Simulation summary

Calculations on a free-standing rutile (P42/mnm) SnO2(110) slab with 6 cation layers (2×1, no adsorbates, 2 In_Sn + 1 V_O / 43 Å², dopants mid-film) with r²SCAN+rVV10 (remark: not checked against measurements) yield a solution energy (taking up bixbyite In2O3 and giving off rutile SnO2) of 1.217 eV per In and an absolute value of the change in the vacuum potential jump on dopant incorporation of 0.01 eV. Calculations on a Zn atom (bonded to 4 O; 2.90 Å from the defect) (the lower in coupling of 2 such) at interstitial H (charge -1; as H on metal; nearest metals Zn at 1.6 Å, Zn at 1.8 Å, Ga at 2.8 Å, Zn at 2.9 Å and Zn at 2.9 Å) in non-crystalline Ga-Zn oxide of metal composition Ga:Zn = 1:1 with DFT (r2SCAN) (remark: such values missed their lab check; a learned potential made the glass; usually not the lowest form at this charge) yield a C_Q(⁶⁷Zn) of -17.9 MHz and an asymmetry parameter of the nuclear quadrupole interaction of 0.76. With r²SCAN+rVV10, we obtain for the reaction O-H* + O-Ta(NtBu)(NEt2)2* → (O)2Ta(NtBu)(NEt2)* + HNEt2 (later ligand exchange; following O-H* + Ta(NtBu)(NEt2)3 → O-Ta(NtBu)(NEt2)2* + HNEt2; the grafted Ta is bonded to one O and two OH of the surface) on hydroxylated α-Al2O3(0001) with 15.3 bridging OH per nm² (periodic cell with a 1.37 nm² cross section) (remark: charges from the smooth valence density) a Bader charge on the reacting O atom in the transition state of -1.52 e, a Bader charge on the reacting H atom in the transition state of 0.56 e, a Bader charge on the reacting Ta atom in the transition state of 2.60 e and a Bader charge on the reacting N atom in the transition state of -1.25 e. Calculations on an O atom (bonded to 2 Ga and 2 Zn at 1.90 to 2.14 Å) in non-crystalline Ga-Zn oxide of metal composition Ga:Zn = 2:1 (quenched sample no. 6, free of defects) with LAK on r²SCAN geometries (remark: such values missed their lab check; a learned potential made the glass) yield a ¹⁷O QCC (C_Q) of -2.34 MHz. Calculations on the surface reaction SiCl4_ad → SiCl3_ad + Cl_ad on Si-terminated Mo3Si(110) in the presence of 8.9 coadsorbed O per nm² (simulation cell of 1.35 nm² in the surface plane) with rev-vdW-DF2 (remark: this method missed its lab check on clean surfaces' barriers; the layer has a lower arrangement that the search missed; the layer rearranges into a higher form than its reference, and a lower one may exist) yield an activation energy from the adsorbed reactant of 1.25 eV and an Ea,app (from the gas-phase reactant) of 0.79 eV. With r²SCAN molecular dynamics, we obtain for one impact of a neutral 25 eV Ar atom on initially clean Si(100)-p(2×2) buckled-dimer surface with Cl at a coverage of 13.5 × 10¹⁴ cm⁻² (perpendicular impact, aimed 1.76 Å laterally from a Cl atom lying 2.7 Å beneath the top and 1.50 Å from a Si atom 7.7 Å beneath the top, 0 K slab) (remark: not checked against measurements; a longer run might end differently; one trajectory, not a mean) a number of target bonds broken and not re-formed of 0.00. With DD-r²SCAN, we obtain for Al on Si's site next to a vacancy of O in HfSiO4 (I41/amd) (in its lowest form at each charge) (remark: the supercell may bias an open shell's anisotropy; not checked against measurements) a minimum principal component of the elastic dipole tensor for q = 0 (positive = expansive) of -0.2 eV, a P2 (q = 0), elastic dipole tensor eigenvalue with P1 ≤ P2 ≤ P3 (positive for expansion) of 0.9 eV and a highest principal component of the elastic dipole tensor, P_max (charge state 0, positive for expansion of the host) of 7.7 eV. Calculations on the reaction Ti(N(CH3)2)2Cl2* → Ti(CH3NCH2)(N(CH3)2)Cl2* + H* on Si-terminated C54-TiSi2(111) precovered with 3.7 N(CH3)2 per nm² (simulation cell of 1.36 nm² in the surface plane) with optB88-vdW//rev-vdW-DF2 (remark: the same calculation in rev-vdW-DF2 missed its lab check on clean surfaces' barriers; it binds differently on the clean surface) yield a transition-state energy relative to that on the clean surface, both referenced to the gas phase of 1.33 eV. With PBEsol on HSE06 geometries, we obtain for a substitutional F impurity at the O site paired with a substitutional Ti impurity at the Hf site (F_O–Ti_Hf) in ordered Hf0.5Zr0.5O2 (No. 7) (polar orthorhombic phase, Hf and Zr in alternate (001) planes, charge +2, spin 1/2, on the O site with 1 Hf and 2 Zr at a mean 2.11 Å, about C1 symmetry, nucleus: O with 1 Ti at 2.10 Å, 1 Hf at 2.16 Å, 1 O at 2.22 Å and 1 Zr at 2.36 Å, with the most spin) an a_iso(¹⁷O) of -39.8 MHz, an electron–nuclear dipolar coupling constant T for ¹⁷O (A∥ = A_iso + 2T) of -74.5 MHz, a ¹⁷O CQ of -6.33 MHz and a spin density integrated over the atom's Voronoi cell of 0.489 electrons. With HISS, we obtain for V_N near the interfaces of SiO2 on polar-terminated GaN (3.2 Å into the GaN from interface 2 (N-face (000-1) GaN against SiO2), site bonded to 4 Ga) (remark: one site in one model; not converged with the cell's size; the same calculation in HSE06 missed its lab check) a +3/+1 CTL relative to the GaN VBM of 1.22 eV. Calculations on hexafluoroacetylacetone (enol form) adsorbed on clean Al(111) (molecularly adsorbed at 0.91 per nm²) with r²SCAN+rVV10 yield a shortest bond from adsorbate C to surface Al of 2.16 angstrom, a shortest bond from adsorbate O to surface Al of 1.80 angstrom, a largest change in C–O bond distance upon adsorption of 0.189 angstrom, a maximum adsorption-induced C–C bond length change of 0.114 angstrom and a largest change in O–H bond distance upon adsorption of -0.040 angstrom. Calculations on HF2⁻ attack on the Si-Si bond of SiF3-SiH2PH2 in water (cluster model of P-doped silicon) (microsolvated by 3 extra waters, 1 mol/L etchant, associative route) with r²SCAN-D4/SMD//B3LYP-D4 (remark: this method missed its lab check; in ωB97M-V/SMD it lies below a neighboring minimum, so is no barrier from that side) yield a Gibbs free energy change at 25 °C from the separated reactants to transition state 4 (in which 2 H transfers occur) of 2.6 kJ/mol. Calculations on a C atom (in C3H9Si; bonded to 3 H and Si; one of 3 alike) of reacted SiMe3F (split into C3H9Si (on O) and F (on Zr)) on clean monoclinic ZrO2(-111) surface (at a coverage of 0.75/nm²) with r²SCAN ΔSCF on r²SCAN+rVV10 geometries (remark: its lab check passed, but had no case like this; other products may be lower) yield a C 1s binding energy (referenced to the vacuum level of the adsorbate-free surface, calibrated to one measured line) of 289.19 eV. Calculations on the etch step (*O)Si(OH)3 + H2O(g) + H2O(g) → *OH + H2O(g) + Si(OH)4(g) (H2O breaking the last Si-O back bond, with a second H2O as the proton's relay; once the site has reacted with 1 H2O) on α-quartz SiO2(0001) with 9.7 geminal silanols per nm² (1.44 nm² cell) with RPBE//r²SCAN+rVV10 (remark: not checked against measurements) yield an E_coads (both molecules before reaction, negative when bound) of -0.62 eV. Calculations on the reaction SiHCl3* → SiHCl2* + Cl* on Co/Si-terminated CoSi(100) precovered with 3.4 CO per nm² (1.17 nm² cell) with rev-vdW-DF2 (remark: not checked against measurements; an adsorbed state may be short-lived) yield a reaction energy with each species adsorbed separately of -0.41 eV. With binary-encounter-Bethe (BEB) theory on Hartree-Fock orbitals with an ωB97M-V threshold, we obtain for gaseous GeMe(NH2)3 (name: triamino(methyl)germane) (remark: this method missed its lab check) a σ_max (total electron-impact ionization) of 13.7 Å².